DFT results

At the HSE06 level, zirconium-site rhodium in ordered Hf0.5Zr0.5O2 [P21] (an ordered alloy) (remark: less sure for a partly filled d or f shell; an unsure finite-size correction; the host's gap may be too narrow) shows a transition level above valence band (-3/-5) of 4.89 eV and a transition level below conduction band (-3/-5) of 0.85 eV.